amorphous indium gallium zinc oxide with an atomic ratio of In:Ga:Zn = 2:1:3, Ga atom (bonded to 4 O; 3.03 Å from the defect) at interstitial H (charge +1; as a hydroxyl; nearest metals Ga at 2.4 Å, Zn at 2.6 Å, Zn at 2.7 Å, In at 2.7 Å and Ga at 3.0 Å) by r2SCAN meta-GGA (remark: such values missed their lab check; a learned potential made the glass) => quadrupole interaction constant C_Q of the ⁷¹Ga nucleus 17.0 MHz, EFG tensor asymmetry 0.69
amorphous indium gallium zinc oxide with an atomic ratio of In:Ga:Zn = 1:4:1, Ga atom (bonded to 4 O; 3.77 Å from the defect) at interstitial H (charge -1; as a hydroxyl; nearest metals Zn at 2.4 Å, Ga at 2.4 Å, Ga at 2.4 Å, Ga at 2.5 Å and Ga at 2.7 Å) by HSE06 on r²SCAN geometries (remark: such values missed their lab check; a learned potential made the glass; metals trap two of the electrons, and in HSE06 such forms are almost never as stable as charge +1; includes a lasting rearrangement of the glass) => quadrupole interaction constant C_Q of the ⁷¹Ga nucleus -11.2 MHz
amorphous indium gallium zinc oxide with an atomic ratio of In:Ga:Zn = 1:2:1, Ga atom (bonded to 4 O; 3.82 Å from the defect) at an O vacancy (charge +2; the missing O was bonded to 2 In and 1 Ga; nearest metals Ga at 2.4 Å, In at 2.4 Å, In at 2.4 Å, Zn at 3.0 Å and In at 3.6 Å) by r2SCAN meta-GGA (remark: such values missed their lab check; a learned potential made the glass) => quadrupole interaction constant C_Q of the ⁷¹Ga nucleus 11.9 MHz, EFG tensor asymmetry 0.56
amorphous Ga-Zn oxide (Ga:Zn = 1:1), Ga atom (bonded to 4 O at 1.81 to 1.92 Å) (the 2nd highest in coupling of 6 such), defect-free, quenched sample 3 by HSE06 on r²SCAN geometries (remark: such values missed their lab check; a learned potential made the glass) => quadrupole interaction constant C_Q of the ⁷¹Ga nucleus 14.5 MHz